We ran PBEsol ΔSCF on r²SCAN+rVV10 geometries on a C atom (in C4H13AlN; bonded to 3 H and C) of the adsorbed product of the step O-H* + AlH3(NEtMe2) → O-AlH2(NEtMe2)* + H2 on hydroxylated α-Al$_2$O$_3$ (0001) facet with bridge-bonded OH at a surface concentration of 15.3/nm² (coverage 0.73 per nm²) (remark: its lab check passed, but had no case like this; the product may have lower forms) and found that its C 1s core-level binding energy (CLBE, from the surface's pre-adsorption vacuum level, aligned to one measured peak) is 289.44 eV.

When an O atom (bonded to 1 In, 1 Ga and 2 Zn; 2.81 Å from the defect) at interstitial H (charge -1; as H on metal; nearest metals In at 1.8 Å, Zn at 1.9 Å, Zn at 2.5 Å, Zn at 3.0 Å and Zn at 3.0 Å) in a-In–Ga–Zn–O with cation ratio In:Ga:Zn = 1:3:6 is calculated with HSE06 on r²SCAN geometries (remark: such values missed their lab check; a learned potential made the glass; usually not the lowest form at this charge), the ¹⁷O quadrupolar coupling constant C_Q is 2.58 MHz.

We ran DFT-HSE06 on Br migration by the interstitial mechanism in CuAu-I ordered InGaAs2 in P-4m2 (an ordered alloy, path: the lowest for long-range travel within one plane, charge +1) (remark: a rival form or path lies close; not checked against measurements) and found that its ΔV$_m$ (> 0 if the migration barrier rises under compression) is 4.7 Å^3, its rate of change of the diffusion barrier with equibiaxial tensile strain in the (001) plane is -69 meV/%, its minimum strain derivative of the migration barrier over orientations, for tensile strain under uniaxial stress along [100] of the tetragonal cell is -85 meV/% and its maximum strain derivative of the migration barrier over orientations, for tensile strain under uniaxial stress along [100] of the tetragonal cell is 17 meV/%.

We ran harmonic transition-state theory on RPBE//rev-vdW-DF2 on the reaction SiFN(CH3)2* → N(CH3)2* + SiF* on Ni/Si-terminated NiSi(010) (axes b < a < c) and found that its log10 of the rate constant of the forward reaction in s⁻¹ at 200 °C is 11.3, its log10 of the rate constant of the forward reaction in s⁻¹ at 300 °C is 11.7, its log10 of the rate constant of the forward reaction in s⁻¹ at 400 °C is 11.9 and its log10 of the reverse reaction rate per site in s⁻¹ at unit coverages and 300 °C is 12.3.

We ran r²SCAN-D4//ωB97X-D3(BJ) on the gas-phase reaction NbCl$_5$(tetrahydrofuran) + e⁻ → NbCl$_5$⁻ + tetrahydrofuran⁺ + e⁻ (thf: tetrahydrofuran) (remark: not checked against measurements) and found that its 0 K thermochemical threshold energy is 6.90 eV.

We ran HISS on Li at the Zn position neighboring N at the O position in indium gallium zinc oxide (InGaZnO$_4$) in P2/m, no. 10 (with its cations ordered, on the O site with 2 Ga + 2 Zn neighbours at a mean 2.03 Å, net spin 2 μB at charge +2 and 1 μB at charge +1, in a metastable form at charge +1) (remark: one charge is never the lowest (negative U); this method missed its lab check) and found that its trap level E$_t$ − E$_v$ (+2/+1) is 1.81 eV and its trap depth E$_c$ − E$_t$ (+2/+1) is 2.24 eV.

We ran r²SCAN+rVV10 on t-HfO$_2$:Sc (P42/nmc) with 12.5% Sc on the cation sublattice and 3.12% charge-compensating V_O on the O sublattice (clamped to the polar phase's (111) plane at -2% biaxial strain, in its own lowest orientation, one quasi-random Hf28Sc4O62 cell) (remark: this method missed its lab check; the tetragonal cell is distorted, and is tetragonal only on average) and found that its energy difference from the polar Pca2_1 film, E − E$_{film}$(Pca2_1) is -6.1 meV per formula unit.

We ran DFT-r2SCAN on an In atom (bonded to 6 O; 3.92 Å from the defect) at interstitial H (charge -1; as H on metal; nearest metals Ga at 1.5 Å, Ga at 1.7 Å, Ga at 2.9 Å, In at 3.0 Å and In at 3.3 Å) in a-InGaO (In:Ga = 1:1) (remark: such values missed their lab check, which had only other elements; a learned potential made the glass; usually not the lowest form at this charge) and found that its ¹¹⁵In nuclear quadrupole coupling constant (C_Q) is 155 MHz and its EFG tensor asymmetry is 0.32.

When N_O-H complex near the a-Al$_2$O$_3$/a-InGaZn$_4$O$_7$ interface (2.2 Å into the amorphous InGaZn4O7 from interface 1) is calculated with DFT-HSE06 (remark: one site in one model; includes a wider rearrangement of the stack; the passivant doesn't stay bonded at the defect; an unsure charge correction; its depth differs with its charge; not checked against measurements), the energy required to remove the H atom to a free atom, with the Fermi level at the VBM of amorphous InGaZn$_4$O$_7$ is 4.77 eV.

We ran optB88-vdW//rev-vdW-DF2 on bond cleavage in SiI$_2$N(CH$_3$)$_2$* to yield N(CH$_3$)$_2$* and SiI$_2$* on the Si-terminated HfSi(210) slab (bulk cell with b < c < a) (remark: not checked against measurements) and found that its ΔE$_{rxn}$ (species adsorbed separately) is 0.17 eV.

We ran DFT-r2SCAN on (Ca, Ti)-codoped w-AlN with Ca on 16.7% and Ti on 16.7% of cation sites ((0001) film at +2% biaxial strain, one quasi-random Al32Ca8Ti8N48 cell, lowest unconstrained path found for polarization reversal in 48 formula units) (remark: not checked against measurements) and found that its barrier height for polarization switching is 42.0 meV per formula unit.

When the aqueous conversion of [Ce(H2PO4)(OH)(H2O)6]²⁺ (square antiprismatic, singlet, ligand bound by 1 phosphoryl O, protonated at phosphoryl O ×2) to [Ce(H2PO4)(OH)(H2O)6]²⁺ (dodecahedral, singlet, ligand bound by 1 phosphoryl O, protonated at phosphoryl O ×2) (ligand, in any protonation state: phosphate) is calculated with ωB97M-V/SMD//B3LYP-D4 with 12 explicit outer waters and a learned potential's vibrations (remark: not checked against measurements; unsure by about 10 kJ/mol), the standard Gibbs energy change (ΔG°, 25 °C) is 7.0 kJ/mol.

We ran ωB97M-V/C-PCM//B3LYP-D4 on the reaction of the F⁻ anion with WO$_2$(OH)–OWO$_2$OH (model compound for WO$_3$) that cleaves the W–O linkage in water (2 further explicit waters, etchant at 1 mol/L, a path on which the metal first binds the new group) (remark: this method missed its lab check; the metal has fewer neighbors than in many solids, so may react far more easily than its film; the metal may hold too few waters; ωB97M-V's barriers on metals are below measured ones; forms with a further bridge, which can be much lower, were left out) and found that its Δ‡G at 25 °C (greatest increase from the reactants or any preceding local minimum) is 33.8 kJ/mol and its log10 of the pseudo-first-order Eyring rate constant per bond in s⁻¹ at 25 °C and 1 mol/L etchant is 6.9.

We ran transition-state theory on HSE06-D3(BJ)//r²SCAN+rVV10 with a ωB97M-V cluster correction on the reaction O-GeH3* + NH3 → O-GeH2(NH2)* + H2 (co-reactant's ligand exchange; following O-H* + Ge2H6 → O-GeH3* + GeH4; the grafted Ge is bonded to one O of the surface; GeH3 = germyl) on α-cristobalite SiO$_2$(101) with a single-silanol density of 4.9 nm⁻² (1.63 nm² cell) (remark: r2SCAN+rVV10 missed its lab check on barriers) and found that its log10 of the barrier-crossing rate in s⁻¹ per vacant site from the gas phase at 100 °C and 1 Torr is -16.1, its log10 of the barrier-crossing rate in s⁻¹ per vacant site from the gas phase at 200 °C and 1 Torr is -12.6, its log10 of the barrier-crossing rate in s⁻¹ per vacant site from the gas phase at 300 °C and 1 Torr is -10.3, its log10 of the barrier-crossing rate in s⁻¹ per vacant site from the gas phase at 400 °C and 1 Torr is -8.7, its log10(k/s⁻¹) from the adsorbed state at 100 °C is -14.1 and its log10(k/s⁻¹) from the adsorbed state at 200 °C is -8.9.

We ran r²SCAN with half a core hole on an O atom (neighbours Ga at 1.83 Å (which has 4 O), Zn at 1.90 Å (3 O), Zn at 2.01 Å (4 O); 2.82 Å from the defect) at an O vacancy (charge 0; the missing O was bonded to 1 Ga and 3 Zn; nearest metals Zn at 1.5 Å, Ga at 1.7 Å, Zn at 2.0 Å, Zn at 3.1 Å and Zn at 3.2 Å) in amorphous Ga-Zn oxide (Ga:Zn = 1:2) (remark: such values missed their lab check; a learned potential made the glass) and found that its O K-edge absorption onset shift relative to the same atom without the defect is -1.25 eV and its O K-edge XANES centroid shift (same atom, with defect minus without) is -0.11 eV.

We ran r²SCAN+rVV10//rev-vdW-DF2 on Al(EtCp)(CH3)2 adsorbed on Al-terminated NiAl(100) (remark: the same calculation in rev-vdW-DF2 missed its lab check; an adsorbate's ring lies on the surface, and has nearly left its metal) and found that its surface binding energy of the adsorbate, E$_b$ (negative if bound) is -2.98 eV and its E$_f$ [reference phases: Al(s), CH$_4$(g), H$_2$(g)] is 6.22 eV.